{"formula": "LaNaO2", "sg": "R-3m", "case": "at 10 GPa", "xc": "GGA-PBEsol", "unit cell dimension a [Å]": 3.606, "cell length c [Å]": 18.94, "mass density [g/cc]": 4.527, "mean nearest-neighbour (NN) spacing [Å]": 2.120, "average Na-site bond length (2 nearest neighbors) [Å]": 2.039}
{"formula": "t-LaNbO4", "case": "biaxially strained by -1% in the (001) plane", "xc": "GGA-PBE", "out-of-plane strain ε_⊥ for the (001) orientation [%]": 0.930}